Simulation summary

Formula, Space group, Functional, Theoretical Eg [eV]
tetragonal MnCu5As, P4/mmm, MGGAC, 0.00